DFT results

[DFT-r2SCAN] Ru4IrNiAl6 (#99): density of states within about 0.4 eV of the Fermi level = 0.504 states/eV per atom
[DFT-r2SCAN] A15 Nb3Sn, Pd substituting for Nb (Pd_{Nb}), 1 out of 24: density of states within about 0.4 eV of the Fermi level = 0.914 states/eV per atom
[DFT-PBEsol] Y4ZnN3 (P63/mmc): density of states within about 0.4 eV of the Fermi level = 0.438 states/eV per atom
[SG4] Zr3Ni4Si2Ge2 (#8): density of states within about 0.4 eV of the Fermi level = 0.427 states/eV per atom, energy of mixing from Zr3Ni4Ge4 and Zr3Ni4Si4 in the Immm structure = 0.392 meV/atom
[DFT-PBEsol] Ba3Sr3AgZn2 (P31m), Hg substituting for Zn, 1 in 6: density of states within about 0.4 eV of the Fermi level = 1.179 states/eV per atom
[DFT-PBEsol] anticotunnite Mg2Si, As substituting for Si (As_{Si}), 1 out of 16: density of states within about 0.4 eV of the Fermi level = 0.212 states/eV per atom
[r2SCAN+SOC] Sc6ZnBi2 (#189): density of states within about 0.4 eV of the Fermi level = 1.157 states/eV per atom
[rMS-RPBEl] KCuF3 (#221), neutral missing Cu atom (V_{Cu}), 40-atom supercell: density of states within about 0.4 eV of the Fermi level = 0.306 states/eV per atom
[r2SCAN+SOC] YScCu (#129), neutral Y-on-Sc antisite (Y_{Sc}), 24-atom supercell: density of states within about 0.4 eV of the Fermi level = 1.050 states/eV per atom
[r2SCAN+D3(BJ)] TaSn3S8 (#12), Cl substituting for S (Cl_{S}) (site 3 of 4), 1 out of 24: density of states within about 0.4 eV of the Fermi level = 0.206 states/eV per atom
[MS-PBEl] Zr5Rh2Pt (#69): density of states within about 0.4 eV of the Fermi level = 1.114 states/eV per atom
[r2SCAN+SOC] Nb5Si3 (I4/mcm), Sc substituting for Nb (site 3 of 3), 10% Sc: density of states within about 0.4 eV of the Fermi level = 0.353 states/eV per atom